DFT results

MoCr₂C [Cmcm] (-1.5% uniaxial strain along [100]) was studied in PBEsol, where its DOS within ~0.2 eV of E_F equals 0.719 states/eV per atom, its strain energy E_s equals 2.570 meV atom⁻¹ and its σ_uniaxial (tensile > 0) equals -5.311 GPa.
Within vdW-DF-C09, Mn₂Rh₃P [P3̄m1] is found to have a DOS within ~0.2 eV of E_F of 0.748 states/eV per atom, a spin polarization near the Fermi level of -17.92 % and a largest local spin magnetic moment μ_spin of 3.612 Bohr magnetons.
Within optPBE-vdW, TaFeGa₅ [P4/mmm] (-2.25% biaxial strain in the (001) plane) (remark: doubtful: the k-mesh, or the interpolation on it, may be too coarse) is found to have a DOS within ~0.2 eV of E_F of 0.441 states/eV per atom.
Within BEEF-vdW, YFeO₃ [R3̄c] is found to have a DOS within ~0.2 eV of E_F of 0.660 states/eV per atom, a spin polarization near the Fermi level of -52.78 % and a largest local spin magnetic moment μ_spin of 3.157 Bohr magnetons.
CoPd [Pmma] (+3% biaxial strain in the (001) plane, other dimensions held) was studied in PBEsol+SOC, where its DOS within ~0.2 eV of E_F equals 1.223 states/eV per atom, its largest local spin magnetic moment μ_spin equals 1.956 Bohr magnetons and its magnitude of the largest atomic orbital magnetic moment equals 0.101 Bohr magnetons. Measurements on unstrained CoPd (phase not stated) find an ordered moment of 1.97 μB (for Co, neutron diffraction).
TiNbSe₂Te₂ [P3m1] was studied in HISS, where its DOS within ~0.2 eV of E_F equals 0.429 states/eV per atom.
Within r2SCAN, La3Tl [Pm-3m] is found to have a DOS within ~0.2 eV of E_F of 1.429 states/eV per atom and a mean carrier speed at the Fermi energy of 2.823 10⁵ m/s.
Within MS-PBEl, BaSrTiRuO₆ [F4̄3m] is found to have a DOS within ~0.2 eV of E_F of 0.220 states/eV per atom, a spin polarization near the Fermi level of -99.84 % and a largest local spin magnetic moment μ_spin of 1.387 Bohr magnetons.
Within N12, VRuCoGa [F4̄3m] is found to have a DOS within ~0.2 eV of E_F of 0.894 states/eV per atom, a mean carrier speed at the Fermi energy of 1.764 10⁵ m/s, a spin polarization near the Fermi level of 84.23 % and a largest local spin magnetic moment μ_spin of 0.673 Bohr magnetons.
Ba₂ZnAl [Imm2] (-1.5% biaxial strain in the (100) plane) was studied in optB88-vdW (remark: doubtful: the k-mesh, or the interpolation on it, may be too coarse), where its DOS within ~0.2 eV of E_F equals 0.776 states/eV per atom, its mean carrier speed at the Fermi energy equals 3.600 10⁵ m/s and its strain energy E_s equals 3.245 meV atom⁻¹.
V₄C₂InSn [P6̄m2] (on the lattice of V4C2SnGe) was studied in AM05, where its DOS within ~0.2 eV of E_F equals 0.676 states/eV per atom.
Mo₇Cu [I4/mmm] was studied in PBEsol, where its DOS within ~0.2 eV of E_F equals 0.897 states/eV per atom.
Within HSE06, Pt₃TeSe₃S₂ [Cm] (-3% biaxial strain in the (010) plane) is found to have a DOS within ~0.2 eV of E_F of 0.091 states/eV per atom.
Within r2SCAN, SnTaMoS₆ [P3m1] (at 1.5 GPa) is found to have a DOS within ~0.2 eV of E_F of 0.325 states/eV per atom.
Within PBEsol, Ti₂Ni₆B [Fm3̄m] is found to have a DOS within ~0.2 eV of E_F of 1.381 states/eV per atom.
Within PBEsol, CuCo5 [Cmmm] is found to have a DOS within ~0.2 eV of E_F of 1.032 states/eV per atom, a spin polarization near the Fermi level of -68.34 % and a largest local spin magnetic moment μ_spin of 1.690 Bohr magnetons.
Within HSE12, WRu₈ [I4/mmm] is found to have a DOS within ~0.2 eV of E_F of 0.784 states/eV per atom.
Within BEEF-vdW, NbGe [Immm] (-0.75% uniaxial strain along [100]) is found to have a DOS within ~0.2 eV of E_F of 0.304 states/eV per atom and a mean carrier speed at the Fermi energy of 3.230 10⁵ m/s.
Within optB86b-vdW, Pt₇Ni [Fm3̄m] (-3% uniaxial strain along [111]) is found to have a DOS within ~0.2 eV of E_F of 1.627 states/eV per atom, a spin polarization near the Fermi level of -24.02 % and a largest local spin magnetic moment μ_spin of 0.838 Bohr magnetons.
PtCoCu6 [P4/mmm] (+2.4% biaxial strain in the (001) plane) was studied in PBEsol, where its DOS within ~0.2 eV of E_F equals 0.764 states/eV per atom, its spin polarization near the Fermi level equals -57.15 %, its largest local spin magnetic moment μ_spin equals 1.405 Bohr magnetons, its strain energy E_s equals 4.438 meV atom⁻¹ and its mean biaxial stress (tension positive) equals 2.313 GPa.
Within r2SCAN-L, Cu₇Pb [Fm3̄m] is found to have a DOS within ~0.2 eV of E_F of 0.295 states/eV per atom.
In₂GaS [Cmcm] (-1% biaxial strain in the (010) plane) was studied in PBEsol, where its DOS within ~0.2 eV of E_F equals 0.372 states/eV per atom and its mean biaxial stress (tension positive) equals -0.977 GPa.
FeCo₃Ni₃ [I4mm] was studied in r2SCAN, where its DOS within ~0.2 eV of E_F equals 0.740 states/eV per atom, its spin polarization near the Fermi level equals -64.99 % and its largest local spin magnetic moment μ_spin equals 2.927 Bohr magnetons.
Y₃ScIn₄ [Im3̄m] (on the lattice of Y3ScAl4) was studied in PBEsol, where its DOS within ~0.2 eV of E_F equals 0.394 states/eV per atom.
Ge₃Si₆C [R3m] (-1% biaxial strain in the (0001) plane) was studied in HLE17, where its DOS within ~0.2 eV of E_F equals 0.037 states/eV per atom.
Within r2SCAN, ordered LaCuAl₀.₅Ga₂.₅ [Amm2] is found to have a DOS within ~0.2 eV of E_F of 0.337 states/eV per atom.
Ta₂Au₂C [R3̄m] was studied in MS2, where its DOS within ~0.2 eV of E_F equals 0.499 states/eV per atom.
CoPtAs [P4/nmm] was studied in PBEsol, where its DOS within ~0.2 eV of E_F equals 0.273 states/eV per atom.
Within LDA, Mg₄LaAl₃ [P4/mmm] (-2% biaxial strain in the (100) plane) is found to have a DOS within ~0.2 eV of E_F of 0.346 states/eV per atom.
RbKNaAgF₆ [F4̄3m] was studied in PBEsol+SOC, where its DOS within ~0.2 eV of E_F equals 0.897 states/eV per atom.
Within r2SCAN-L, Sc₅GeS₄ [I4/m] is found to have a DOS within ~0.2 eV of E_F of 0.457 states/eV per atom.
Within r2SCAN+rVV10, Mn₄PdPtNi₄ [P4/m] is found to have a DOS within ~0.2 eV of E_F of 0.533 states/eV per atom, a spin polarization near the Fermi level of -37.51 %, a largest local spin magnetic moment μ_spin of 3.797 Bohr magnetons and an orbital moment of the most magnetic element of 0.009 Bohr magnetons.